A free-standing 2D crystal of In5GaTe6 (indium gallium telluride) was studied in HSE03 (remark: doubtful: it includes the strain energy of another functional's geometry), where its enthalpy of mixing from the two-dimensional end members GaTe and InTe of the same structure type equals 6.423 meV/atom.